Computed values

Formula  Space group  Case  Method  Remark  net spin magnetisation per cell [μ_B]  Highest spin magnetic moment among all atomic sites [μ_B]
MgZnSe2  R-3m  neutral Zn vacancy, 28-atom cell  r²SCAN  doubtful  0.119  0.006
VOF  No. 166  Ti on the vanadium site (Ti_{V}), 1/8 substitution  PBEsol+U  -  15  1.975
SnGe3Si8  No. 156  P on the Si site (P_{Si}) (site 4 of 8), 1/24 substitution  GGA-PBE  doubtful  0.270  0.009
wurtzite CdS  P63mc  Au substituting for Cd, 1 in 18  GGA-PBEsol  doubtful  0.253  0.057
ordered Ge0.75Si0.25O2  No. 12  neutral Ge vacancy (V_{Ge}) (site 2 of 2), 36 atoms per supercell  GGA-PBEsol  doubtful: the moment doesn't fit the electron count, so bands are partly filled on this k-mesh  3.526  0.427
NbCoTe2  -  Mg on the Co site (Mg_{Co}) in a sheet, 1/8 substitution  GGA-PBEsol  doubtful: the moment doesn't fit the electron count, so bands are partly filled on this k-mesh  0.850  0.504
ilmenite ZnSnO3  -  Cu on the Zn site (Cu_{Zn}), 12.5% Cu-doped  PW91  -  1  0.600
Mg2SnSiN4  I-4  Cu substituting for Mg (site 1 of 2), 1 in 8  GGA-PBEsol  doubtful: the moment doesn't fit the electron count, so bands are partly filled on this k-mesh  0.875  0.382